DFT results

HfSiSe (space group P4/nmm), (100) facet, 7.2 Å thick by PET-OMat-S (machine-learned potential) -> E_surf 1.50 J m-2
HfSiC2 (space group R3m), (11-20) facet, 8.3 Å thick by PBE -> E_surf 1.41 J m-2
beta-MoSi2, (11-20) facet, 3.8 Å thick by LDA (remark: doubtful: it includes the strain energy of another functional's geometry) -> E_surf 2.54 J m-2
TaAl (space group R-3m), (10-10) facet, 6.8 Å thick by PET-OMat-S (machine-learned potential) -> E_surf 1.72 J m-2
ordered Si1.5Ge0.5C (space group I-4m2), (100) facet, 4.9 Å thick by PBEsol -> E_surf 1.53 J m-2
RuO2 (space group P4_2/mnm), (001) facet, 10.8 Å thick by rev-vdW-DF2 (remark: doubtful: it includes the strain energy of another functional's geometry) -> E_surf 2.09 J m-2
tetragonal BaNi2As2 (space group I4/mmm), (100) surface, 6.1 Å film by PET-OMat-S (machine-learned potential) -> E_surf 0.64 J m-2
NiCu2 (space group Fm-3m), (111) surface, 12.7 Å film by LDA (remark: doubtful: it includes the strain energy of another functional's geometry) -> E_surf 1.34 J m-2
InN (space group F-43m), (110) facet, 10.6 Å thick by PBE (remark: doubtful: it includes the strain energy of another functional's geometry) -> E_surf 1.29 J m-2
orthorhombic Cu2GeSe3, (100) facet, 7.9 Å thick by r²SCAN -> E_surf 0.34 J m-2
TaCo2Cu (space group P3m1), (11-20) surface, 4.0 Å film by PBEsol -> E_surf 2.18 J m-2
tetragonal WSi2, (001) facet, 15.6 Å thick by PBEsol -> E_surf 2.83 J m-2
NiCu6 (space group C2/m), (100) facet, 4.1 Å thick by EAM (force field) -> E_surf 2.29 J m-2
CoPd (space group P63/mmc), (10-10) surface, 4.6 Å film by PBEsol -> E_surf 1.83 J m-2
In2GaP3 (space group I-4m2), (100) facet, 8.2 Å thick by PBE+D3 (remark: doubtful: it includes the strain energy of another functional's geometry) -> E_surf 0.79 J m-2
ordered Zr0.5Ti0.5N (space group Pmmn), (001) facet, 12.4 Å thick by PBEsol -> E_surf 2.95 J m-2
CuBiOTe (space group P4/nmm), (100) surface, 4.1 Å film by PBE -> E_surf 0.24 J m-2
B2 PtAl, (110) facet, 17.3 Å thick by PBEsol -> E_surf 1.18 J m-2
wurtzite BN, (11-20) facet, 3.8 Å thick by PBEsol (remark: doubtful: it includes the strain energy of another functional's geometry) -> E_surf 2.82 J m-2
C49 TiSi2, (001) facet, 3.6 Å thick by PBE (remark: doubtful: it includes the strain energy of another functional's geometry) -> E_surf 1.69 J m-2
pyrite-type SnO2 (space group Pa-3), (001) surface, 7.8 Å film by rigid-ion Morse (force field) -> E_surf 2.28 J m-2
bcc Fe (space group Im-3m), (001) facet, 10.1 Å thick by EAM (force field) -> E_surf 2.46 J m-2 [observed: Fe (Im-3m): mean surface energy 1.95 J/m² (in ultra high vacuum or helium)]
RuPt (space group P-6m2), (11-20) facet, 6.8 Å thick by r²SCAN+rVV10 (remark: doubtful: it includes the strain energy of another functional's geometry) -> E_surf 2.82 J m-2
SrLaGaO4 (space group I4mm), (100) facet, 7.7 Å thick by PBE (remark: doubtful: it includes the strain energy of another functional's geometry) -> E_surf 0.99 J m-2